{"formula": "a 3-atom Al cluster on bare ZrN(100)", "case": "lowest flat-lying form", "xc": "r²SCAN+rVV10", "minimum Al–Al distance within the cluster [Å]": 3.01, "d_min to surface N [Å]": 1.98, "cluster net charge from Bader analysis [e]": 0.40, "net spin magnetization of the cluster by Hirshfeld partitioning [μ_B]": 0.0, "E_adh, frozen free-cluster reference (positive = bound) [eV]": 8.10}
{"formula": "Al_2/α-Al2O3(0001) (clean surface)", "case": "lowest-energy structure lying parallel to the surface", "xc": "r²SCAN+rVV10", "minimum Al–Al distance within the cluster [Å]": 2.81, "d_min to surface O [Å]": 1.94, "cluster net charge from Bader analysis [e]": 1.30, "net spin magnetization of the cluster by Hirshfeld partitioning [μ_B]": 0.0, "E_adh, frozen free-cluster reference (positive = bound) [eV]": 3.72}
{"formula": "a 4-atom Al cluster on monolayer h-BN", "case": "lowest heaped or upright form", "xc": "r²SCAN+rVV10", "minimum Al–Al distance within the cluster [Å]": 2.50, "d_min to surface N [Å]": 2.17, "cluster net charge from Bader analysis [e]": 0.18, "net spin magnetization of the cluster by Hirshfeld partitioning [μ_B]": 0.0, "E_adh, frozen free-cluster reference (positive = bound) [eV]": 0.53}
{"formula": "Al_3 on single-layer WS2", "case": "lowest-energy structure lying parallel to the surface", "xc": "r²SCAN+rVV10", "minimum Al–Al distance within the cluster [Å]": 2.64, "d_min to surface S [Å]": 2.46, "cluster net charge from Bader analysis [e]": 1.08, "net spin magnetization of the cluster by Hirshfeld partitioning [μ_B]": 0.7, "E_adh, frozen free-cluster reference (positive = bound) [eV]": 1.25}
{"formula": "a 4-atom Al cluster on graphene", "case": "lowest heaped or upright form", "xc": "r²SCAN+rVV10", "minimum Al–Al distance within the cluster [Å]": 2.52, "d_min to surface C [Å]": 2.41, "cluster net charge from Bader analysis [e]": 0.40, "net spin magnetization of the cluster by Hirshfeld partitioning [μ_B]": 1.5, "E_adh, frozen free-cluster reference (positive = bound) [eV]": 0.53}
{"formula": "Al_3 cluster on the clean InP(110) surface", "case": "lowest-energy 3D or upright configuration", "xc": "r²SCAN+rVV10", "minimum Al–Al distance within the cluster [Å]": 2.54, "d_min to surface P [Å]": 2.42, "cluster net charge from Bader analysis [e]": 1.64, "net spin magnetization of the cluster by Hirshfeld partitioning [μ_B]": 0.6, "E_adh, frozen free-cluster reference (positive = bound) [eV]": 3.67}
{"formula": "aluminum cluster containing 4 atoms, supported on rhodium(111)", "case": "lowest-energy 3D or upright configuration", "xc": "DFT (PBEsol)", "minimum Al–Al distance within the cluster [Å]": 2.59, "d_min to surface Rh [Å]": 2.36, "cluster net charge from Bader analysis [e]": 3.33, "net spin magnetization of the cluster by Hirshfeld partitioning [μ_B]": 0.0, "E_adh, frozen free-cluster reference (positive = bound) [eV]": 11.31}
{"formula": "a 4-atom Al cluster on bare β-Si3N4(0001)", "case": "lowest flat-lying form", "xc": "r²SCAN+rVV10", "remark": "the surface is metastable, as it has a lower form", "minimum Al–Al distance within the cluster [Å]": 2.74, "d_min to surface N [Å]": 1.85, "cluster net charge from Bader analysis [e]": 5.12, "net spin magnetization of the cluster by Hirshfeld partitioning [μ_B]": 1.0, "E_adh, frozen free-cluster reference (positive = bound) [eV]": 13.19}
{"formula": "aluminum cluster containing 4 atoms, supported on silver(111)", "case": "lowest-energy structure lying parallel to the surface", "xc": "r²SCAN+rVV10", "minimum Al–Al distance within the cluster [Å]": 2.67, "d_min to surface Ag [Å]": 2.62, "cluster net charge from Bader analysis [e]": 1.94, "net spin magnetization of the cluster by Hirshfeld partitioning [μ_B]": 0.0, "E_adh, frozen free-cluster reference (positive = bound) [eV]": 6.68}
{"formula": "supported Al_6 cluster on bare m-HfO2(-111)", "case": "lowest-energy structure lying parallel to the surface", "xc": "r²SCAN+rVV10", "remark": "the flat form isn't level", "minimum Al–Al distance within the cluster [Å]": 2.47, "d_min to surface O [Å]": 1.79, "net spin magnetization of the cluster by Hirshfeld partitioning [μ_B]": 0.0, "E_adh, frozen free-cluster reference (positive = bound) [eV]": 6.57}
{"formula": "5-atom Al cluster on the clean buckled-dimer Ge(100)-p(2×2) surface", "case": "lowest-energy 3D or upright configuration", "xc": "r²SCAN+rVV10", "minimum Al–Al distance within the cluster [Å]": 2.50, "d_min to surface Ge [Å]": 2.43, "cluster net charge from Bader analysis [e]": 3.31, "net spin magnetization of the cluster by Hirshfeld partitioning [μ_B]": 0.5, "E_adh, frozen free-cluster reference (positive = bound) [eV]": 8.56}
{"formula": "supported cluster of 4 aluminum atoms on bare β-Mo2N(001)", "case": "lowest-energy structure lying parallel to the surface", "xc": "DFT (PBEsol)", "minimum Al–Al distance within the cluster [Å]": 2.90, "d_min to surface N [Å]": 1.93, "cluster net charge from Bader analysis [e]": 2.44, "net spin magnetization of the cluster by Hirshfeld partitioning [μ_B]": 0.0, "E_adh, frozen free-cluster reference (positive = bound) [eV]": 12.05}
{"formula": "Al_4 cluster on the clean NiAl(110) surface", "case": "lowest-energy structure lying parallel to the surface", "xc": "r²SCAN+rVV10", "minimum Al–Al distance within the cluster [Å]": 2.52, "d_min to surface Ni [Å]": 2.30, "net spin magnetization of the cluster by Hirshfeld partitioning [μ_B]": 0.0, "E_adh, frozen free-cluster reference (positive = bound) [eV]": 9.31}
{"formula": "6-atom Al cluster on TiN(111) capped by 1 ML NH occupying the N sites of the following layer", "case": "lowest-energy structure lying parallel to the surface", "xc": "r²SCAN+rVV10", "remark": "an idealized termination", "minimum Al–Al distance within the cluster [Å]": 2.62, "d_min to surface N [Å]": 1.92, "cluster net charge from Bader analysis [e]": 7.53, "net spin magnetization of the cluster by Hirshfeld partitioning [μ_B]": 0.0, "E_adh, frozen free-cluster reference (positive = bound) [eV]": 9.12}
{"formula": "Al_4 on clean W-terminated WC(0001)", "case": "lowest-energy 3D or upright configuration", "xc": "r²SCAN+rVV10", "minimum Al–Al distance within the cluster [Å]": 2.55, "d_min to surface W [Å]": 2.61, "net spin magnetization of the cluster by Hirshfeld partitioning [μ_B]": 0.0, "E_adh, frozen free-cluster reference (positive = bound) [eV]": 9.37}
{"formula": "Al_4/1T-PtSe2 (monolayer)", "case": "lowest-energy structure lying parallel to the surface", "xc": "r²SCAN+rVV10", "remark": "the flat form isn't level", "minimum Al–Al distance within the cluster [Å]": 2.63, "d_min to surface Se [Å]": 2.50, "cluster net charge from Bader analysis [e]": 4.00, "net spin magnetization of the cluster by Hirshfeld partitioning [μ_B]": 0.0, "E_adh, frozen free-cluster reference (positive = bound) [eV]": 4.38}